Simulation summary

At the r2SCAN on HSE06 geometries level, a N self-interstitial (N$_{\mathrm{i}}$) in alpha-gallium(III) nitride (charge +2, spin 1/2, about C1 symmetry, nucleus: N with 4 Ga at 1.88 to 1.96 Å, 3.69 Å from the atom with the most spin) shows a quadrupole coupling eQVzz/h of ¹⁴N of 0.58 MHz and a net spin on the atom (in its Voronoi cell) of 0.028 electrons.
At the r2SCAN on HSE06 geometries level, Ga on Si's site in beta-Si3N4 (P63/m) (charge 0, spin 1/2, about Cs symmetry, nucleus: N with 3 Si at 1.74 to 1.76 Å, 2.82 Å from the atom with the most spin, mean of 2 alike) shows a quadrupole coupling eQVzz/h of ¹⁴N of -1.29 MHz and a net spin on the atom (in its Voronoi cell) of 0.109 electrons.